Simulation summary

TiNiSi (P63mc, no. 186) by PBEsol+DMFT => calculated band gap 0.00 eV